{"formula": "TiH", "sg": "Fm-3m", "xc": "r2SCAN", "ρ [g cm⁻³]": 4.46, "E_compound − E_competing phases [meV per atom]": 57, "cohesive energy per atom [eV atom⁻¹]": 3.87, "density of states at the Fermi level [per eV per atom]": 0.78}
{"formula": "calcium tantalum vanadium oxide (CaTaVO6)", "sg": "P1, #1", "xc": "r2SCAN+rVV10", "lowest optical phonon frequency [cm-1]": 120, "ω_max(Γ) with LO–TO splitting [cm-1]": 951, "total hyperbolic bandwidth [cm-1]": 668, "lowest polar phonon frequency [cm-1]": 120}
{"formula": "RhYGeH", "sg": "P4/nmm, #129", "xc": "isotropic Eliashberg theory in PBEsol", "superconducting transition temperature from isotropic Eliashberg theory [K]": 0.8}
{"formula": "ReAsO6", "sg": "R-3, #148", "xc": "HSE06", "computed minimum direct band gap [eV]": 3.22}
{"formula": "Pt-Cu-Be compound PtCu2Be3", "sg": "R3m, #160", "xc": "PBEsol", "ωln [meV]": 23.2, "London penetration depth λL in the clean limit [nm]": 37, "clean-limit coherence length [nm]": 791, "λep⟨(ħω)²⟩ [meV²]": 597}
{"formula": "ThNTe", "sg": "P4/nmm, #129", "case": "wavelength: 633, thickness: 10", "xc": "PBEsol", "lowest plasma energy Ep over electric-field directions [eV]": 0.48, "photon-energy span of the optically clear window above the lowest-lying plasmon mode [eV]": 0.00, "633 nm reflectivity [%]": 52, "plasmonic figure of merit −ε′/ε″ at 633 nm": 0.00, "L* colour parameter": 59, "a*": 27}
{"formula": "lead antimonide (PbSb)", "sg": "Pm-3m, #221", "xc": "r2SCAN", "formation enthalpy [eV atom⁻¹]": 0.15}
{"formula": "YB3O6", "sg": "P1", "xc": "r2SCAN", "remark": "without LO-TO splitting", "highest-frequency Γ mode without LO–TO splitting [cm-1]": 1476}
{"formula": "Pd-Au-Bi compound Pd4AuBi2", "sg": "C2/m, #12", "xc": "r2SCAN+rVV10", "atomic volume [A^3/atom]": 18.5}
{"formula": "Li-Pd-In compound LiPd4In3", "sg": "Im-3m, #229", "xc": "r2SCAN", "atomic volume [A^3/atom]": 16.6}
{"formula": "ScPoBr", "sg": "Pmmn, #59", "xc": "r2SCAN+D4", "atomic volume [A^3/atom]": 32.1}
{"formula": "rubidium zinc sulfide (Rb2ZnS2)", "sg": "Ibam, #72", "xc": "r2SCAN+rVV10", "computed band gap [eV]": 3.13}